First-principles data

r²SCAN predicts that Pa3N4Te [#166] has a bulk modulus B0 of 150 GPa.